r²SCAN + T-matrix and Boltzmann transport predicts that C replacing O in rutile SnO$_{2}$ (q = +4, C relaxed into a vacancy–C_i-like complex, phonon–electron scattering omitted, n$_{def}$ = 1 × 10^20 cm^-3, directional avg.) (remark: this method missed its lab check on dopants that give free carriers; the defect's scattering is probably a little low) has a phonon thermal conductivity at 200 K of 23.7 W m-1 K-1, a phonon thermal conductivity at 400 K of 15.5 W m-1 K-1 and a phonon thermal conductivity at 600 K of 11.8 W m-1 K-1.
DFT (LDA) gives wurtzite Zn0.67Mg0.33O with Sn on 2.08% of the cation sites and compensating vacancies on 2.08% of the cation sites (stress-free, one quasi-random Zn30Mg16SnO48 cell, single domain) (remark: the same calculation in r2SCAN+rVV10 missed its lab check; linear only in small strains; functionals disagree widely) a substrate-clamped piezoelectric response d33,f along c of 29.28 pm/V.
HSE06 on r²SCAN geometries gives a Ga atom (bonded to 5 O; to 4 O without the defect; 2.53 Å from the defect) at interstitial H (charge -1; as a hydroxyl; nearest metals Ga at 2.5 Å, Ga at 2.5 Å, Ga at 2.5 Å, In at 2.5 Å and Ga at 3.1 Å) in a-In-Ga-O (cation ratio In:Ga = 1:1) (remark: such values missed their lab check; a learned potential made the glass; metals trap two of the electrons, and in HSE06 such forms are almost never as stable as charge +1; includes a lasting rearrangement of the glass) a ⁷¹Ga quadrupole coupling constant (C_Q) of -10.2 MHz.
rev-vdW-DF2//r²SCAN+rVV10 gives the reaction HfCl4 → HfCl3* + Cl* at a full inhibitor layer of 3-hexyne (bound by hexyne → C6H9* + H*; 2.6 per nm²) on bare C54-TiSi2(001) (1.57 nm² cell) (remark: not checked against measurements; an unconfirmed saddle; other bonds change too; the slab has a lower form) an energy of the transition state with respect to the separated reactants of 0.87 eV, a barrier height measured from the adsorbed state of 1.24 eV and a shift of the transition-state energy by the inhibitor, inhibited less uninhibited surface, each at its best site of 4.09 eV.
r²SCAN with HSE06 band edges predicts that interstitial Cr in rhombohedral BaTiO3 [R3m] (remark: a lower state may be missing; less sure for a partly filled d or f shell; an unsure finite-size correction; the carriers may be the host's own; a charge may not be stable; the host's gap is unsure) has a transition level (6+/5+) above E$_{v}$ of 0.42 eV and a transition level (6+/5+) below E$_{c}$ of 3.54 eV.
transition-state theory on r²SCAN+rVV10 gives one N2 molecule in low-density amorphous SiO$_{2}$ (single-cell bottleneck in a ring containing 8 silicon and 8 oxygen atoms, center-to-nearest-atom distance 2.37 Å in the pristine glass, closest approach 2.64 Å between N and O) (remark: not checked against measurements; the glass is a bond-switching model; uncertain by an order of magnitude or more; a real film may be far more permeable) a decimal logarithm of the permeability P (mol m⁻¹ s⁻¹ Pa⁻¹) of that simulation cell in the dilute-gas limit at 25 °C of -24.0, a decimal logarithm of the permeability P (mol m⁻¹ s⁻¹ Pa⁻¹) of that simulation cell in the dilute-gas limit at 200 °C of -20.7, a decimal logarithm of the permeability P (mol m⁻¹ s⁻¹ Pa⁻¹) of that simulation cell in the dilute-gas limit at 400 °C of -18.9 and a decimal logarithm of the permeability P (mol m⁻¹ s⁻¹ Pa⁻¹) of that simulation cell in the dilute-gas limit at 900 °C of -17.0.
r²SCAN on r²SCAN+rVV10 geometries gives reacted Si2H6 (split into HOSi (with O from the slab, on Ir), 4 × H (on Ir) and SiH (on Ir and O)) on 0.25 ML O(fcc)/Ir(111)-(2×2) (surface concentration Γ = 0.98 nm⁻²) (remark: other products may be lower) a work function (WF) of the surface with the adsorbed species of 5.22 eV.
ωB97X-D3(BJ) predicts that the TS of the silylation Nb(CH$_{3}$)$_{3}$Cl$_{2}$(g) + SiH$_{4}$(g) → Nb(SiH$_{3}$)(CH$_{3}$)$_{2}$Cl$_{2}$(g) + CH$_{4}$(g) (reaction path with 2S+1 = 1) has a d(Nb–C) of the breaking bond of 2.35 Å, a Mayer bond index of the breaking Nb···C bond of 0.78, a d(H–Si) of the breaking bond of 1.71 Å, a Mayer bond index of the breaking H···Si bond of 0.38, a d(Nb–Si) of the forming bond of 2.66 Å and a Mayer bond order of the forming Nb-Si bond of 0.62.